{"compound": "HBr on unpassivated, bare Mo(110)", "system": "molecular adsorption, coverage 0.89 nm⁻²", "method": "RPBE", "remark": "at best metastable, as a reacted form is lower in r2SCAN+rVV10", "d_min(Br_ads-Mo_surf) [angstrom]": 2.84}